{"formula": "amorphous SiO2 with 4.1 OH/nm²", "case": "reaction O-H* + SiH3(NiPr2) → O-SiH3* + HNiPr2 (first ligand exchange), A = 1.45 nm² per surface cell", "xc": "HSE06-D3(BJ)//r²SCAN+rVV10", "remark": "r2SCAN+rVV10 missed its lab check on barriers; one patch of a glass that a learned potential made; the reference surface relaxed to a lower form", "forward reaction barrier from the adsorbed state [eV]": 0.20, "ΔE_TS with reactants at infinite separation as reference [eV]": -0.94, "reverse activation barrier measured from the adsorbed final state [eV]": 0.34, "overall reaction barrier, maximum energy rise from any state to a subsequent state, including product desorption [eV]": 0.59}
{"formula": "monolayer MoS2, with one top S in 16 missing", "case": "etch step CHF3(g) → CHF2 (on 1 S) + F (on 2 Mo) (CHF3 breaking its C-F bond), 1.40 nm² cell", "xc": "RPBE//r²SCAN+rVV10", "remark": "not checked against measurements; its electronic state is in doubt", "intrinsic barrier from the adsorbed state [eV]": 2.00, "saddle-point energy relative to the separated reactants [eV]": 2.12, "E_a,rev (from an intermediate) [eV]": 0.43, "E_a,overall (largest rise from any state to a later one) [eV]": 2.12}
{"formula": "H-containing amorphous SiBCN (8 at.% H, simulated as Si28B24N54C8H10)", "case": "reaction B-N + NH3 → B-NH2 + H-N of one molecule with one B-N bond, arithmetic mean across 3 typical bonds", "xc": "r²SCAN on r²SCAN+rVV10 geometries", "remark": "barely checked against measurements; the glass is a bond-switching model; this glass's gap and easiest reactions may be those of defects; probably about 0.2 eV too low, to judge by coupled cluster on molecules; at some sites the attacked bond doesn't fully break; at some sites it includes the molecule's move from another atom, where it may react more easily", "energy barrier relative to the most stable pre-reaction complex at the bond [eV]": 2.30}
{"formula": "Ge(100)-(2×1), with one H on each dimer atom", "case": "reaction Ge-H* + Hf(NEtMe)4 → Ge-Hf(NEtMe)3* + HNEtMe (ligand exchange on a hydrogen-ended surface), 1.28 nm² cell", "xc": "rev-vdW-DF2//r²SCAN+rVV10", "remark": "not checked against measurements; a lower path may exist", "forward reaction barrier from the adsorbed state [eV]": 0.26, "ΔE_TS with reactants at infinite separation as reference [eV]": -0.50, "reverse activation barrier measured from the adsorbed final state [eV]": 0.36, "overall reaction barrier, maximum energy rise from any state to a subsequent state, including product desorption [eV]": 0.35}
{"formula": "dimer-reconstructed Si(100)-(2×1) surface with each dimer atom capped by one F", "case": "etch step (*Si)2(*SiF)Si• + CF4(g) → (*Si)2(*SiF)SiF + CF3(g) (the dangling bond taking F from CF4), surface area of 1.18 nm² per cell", "xc": "r²SCAN+rVV10", "remark": "this method missed its lab check on barriers; semilocal DFT tends to lower or remove radicals' barriers", "intrinsic barrier from the adsorbed state [eV]": 1.20, "saddle-point energy relative to the separated reactants [eV]": 0.94, "reverse reaction barrier with the products still adsorbed [eV]": 1.42, "overall activation energy with desorption included, taken as the largest climb from any state to a later one [eV]": 1.20}
{"formula": "Au(111) with 3.4 Br per nm² on its terrace", "case": "etch step *AuBr + *Br → AuBr2(g) (the Au is an adatom, and takes Br from the terrace), 1.16 nm² cell", "xc": "RPBE//r²SCAN+rVV10", "remark": "not checked against measurements", "activation energy [eV]": 0.02, "reverse reaction barrier with the products still adsorbed [eV]": 0.66}
{"formula": "GaN(10-10) surface without adsorbates", "case": "reaction NH3(g) → NH2* + H* (dissociative adsorption; NH2 goes to the Ga atom and H to the N atom) at two top atoms that surface each other across a trough (bare Ga and bare N), A = 1.32 nm² per surface cell", "xc": "RPBE//r²SCAN+rVV10", "remark": "r2SCAN+rVV10 missed its lab check on barriers", "forward reaction barrier from the adsorbed state [eV]": 0.20, "ΔE_TS with reactants at infinite separation as reference [eV]": -0.84, "backward reaction barrier [eV]": 0.25}
{"formula": "Si(001)-(2×1):Cl", "case": "reaction H2(g) + Cl* → H* + HCl(g) (exchange with a surface group; the two bonds swap partners) at a surface Ge atom next to Si, A = 2.36 nm² per surface cell", "xc": "HSE06-D3(BJ)//r²SCAN+rVV10", "remark": "not checked against measurements; other bonds change too", "forward reaction barrier from the adsorbed state [eV]": 1.74, "ΔE_TS with reactants at infinite separation as reference [eV]": 1.69, "reverse activation barrier measured from the adsorbed final state [eV]": 1.35}
{"formula": "fluorinated In2O3(111) surface of the bixbyite phase at a F coverage of 3.4 nm⁻²", "case": "ligand transfer F* + BCl3 → Cl* + BFCl2, which hands Cl to a top In atom (originally bonded to 3 O and 3 F), surface area of 1.78 nm² per cell", "xc": "ωB97M-V//r²SCAN+rVV10", "remark": "r2SCAN+rVV10 missed its lab check on barriers; a higher saddle may lie on the way; a lower path may exist; the barrier may be largely the molecule's release from another site", "intrinsic barrier from the adsorbed state [eV]": 1.44, "saddle-point energy relative to the separated reactants [eV]": -0.41, "reverse reaction barrier with the products still adsorbed [eV]": 0.86, "overall activation energy with desorption included, taken as the largest climb from any state to a later one [eV]": 1.44}
{"formula": "amorphous Ta2O5 with 4.7 OH/nm²", "case": "reaction OH* + AcOH → OAc* + H2O (AcOH = acetic acid), A = 1.27 nm² per cell", "xc": "optB88-vdW//r²SCAN+rVV10", "remark": "r2SCAN+rVV10 missed its lab check on barriers; an approximate top, which may be no true saddle; one patch of a glass that a learned potential made; the slab has a lower form", "transition-state energy relative to the adsorbed state [eV]": 0.37, "ΔE‡ relative to the separated reactants [eV]": -1.22}
{"formula": "hydroxylated monoclinic ZrO2 (-111) surface with a bridging OH density of 4.5 nm⁻²", "case": "reaction O-H* + MoCp2H2 → O-MoH2(C5H5)* + CpH (MoCp2H2 = bis(cyclopentadienyl)dihydridomolybdenum), A = 1.33 nm² per cell", "xc": "r²SCAN+rVV10", "remark": "this method missed its lab check on barriers; includes a rearrangement of the surface", "transition-state energy relative to the adsorbed state [eV]": 1.57}
{"formula": "amorphous Al2O3", "case": "reaction Al-O + H2O → Al-OH + H-O of one molecule with one Al-O bond, at one 1.72 Å bond picked for a low transition state, with the attacked Al bonded to 4 O, and the leaving O to 3 Al at angles of 127° and 148° to the bond", "xc": "r²SCAN+rVV10", "remark": "barely checked against measurements; a learned potential made the glass; other bonds change too; probably about 0.2 eV too low, to judge by coupled cluster on molecules; the search is unsure in glasses with a metal; includes the molecule's move from another atom, where it may react more easily; the attacked bond doesn't fully break; a higher saddle may lie on the way", "energy barrier relative to the most stable pre-reaction complex at the bond [eV]": 0.49}